We ran OFR2 on InCrFBr2 (P4/mmm) and found that its density of states within about 0.4 eV of the Fermi level is 0.160 states/eV per atom, its spin polarisation near the Fermi level is 98.85 % and its largest spin moment on one atom is 3.722 μB.

We ran PET-MAD-S 1.6 (machine-learned potential) on tetragonal Y5Cd (P4/mmm, no. 123) and found that its elastic constant C44 is 31.00 GPa, its Poisson's ratio (Hill average) is 0.288, its longitudinal speed of sound in a polycrystal is 3.692 km/s, its transverse speed of sound in a polycrystal is 2.015 km/s and its elastic Debye temperature is 212.9 K.